Calculated properties

r²SCAN gives TiSn(PO4)2 (space group P21/m) a volume of 13.4 Å³/atom.

r²SCAN gives Sc2Pd2Ga3 (space group C2/m) a stiffness matrix element C46 of -2.0 GPa.

r²SCAN gives yttrium diselenide (space group P21/c) an average Y Bader charge of 1.96 e and an average Se Bader charge of -0.98 e.

r²SCAN+rVV10 gives Y2Se3 (space group C2/m) a per-atom electron population of the occupied Y(4d) states of 1.8, a per-atom electron population of the occupied Se(4p) states of 4.7 and a band center ε_4p − E_VBM of occupied Se states of -1.84 eV.

r²SCAN+rVV10 predicts that CsLiTl2Br8 (space group R32) has an E(VB) − E(VB−1) of 0.00 eV.

r²SCAN predicts that Li2RaP2 (space group I4/mmm) has a volume of 20.9 Å³/atom.

r²SCAN+rVV10 predicts that C8H6N2O4 (space group C2221) has an electron DOS effective mass of 14 m_e, a Nc at 300 K of 1.3e+21 cm⁻³, an energy separation to the next conduction band of 0.00 eV, a mh of 2.9 m_e, a m*_DOS,h of 3.4 m_e and a valence band effective density of states Nv at 300 K of 1.6e+20 cm⁻³.

r²SCAN gives Mg2ZrFeRh4 (space group P4/mmm) a bulk modulus of 167 GPa.

r²SCAN gives TiFe2Co3 (space group Cmmm) a Ti 3d partial density of states at the Fermi level per eV per Ti atom of 0.57, a Fe 3d partial density of states at the Fermi level per eV per Fe atom of 0.23 and a Co 3d partial density of states at the Fermi level per eV per Co atom of 0.13.

r²SCAN+U gives Tl2NiSnO6 (space group C2) a magnetic moment of 0.00 μB/atom.

r²SCAN gives ZrNi4In (space group F-43m) an electric field gradient (EFG) Vzz at zirconium nuclei of 0.00 ×10²¹ V/m², an electric field gradient (EFG) Vzz at nickel nuclei of -4.59 ×10²¹ V/m², a η of the EFG at Ni of 0.00, an absolute value of eQV_zz/h at the nickel nucleus of 18.0 MHz, a highest pure quadrupole resonance frequency of nickel of 8.98 MHz and an electric field gradient (EFG) Vzz at indium nuclei of 0.00 ×10²¹ V/m².

r²SCAN gives Ir2Ga13 (space group P-1) an Ir 5d partial density of states at the Fermi level per eV per Ir atom of 0.25, a Ga 4s partial density of states at the Fermi level per eV per Ga atom of 0.060 and a Ga 4p partial density of states at the Fermi level per eV per Ga atom of 0.15.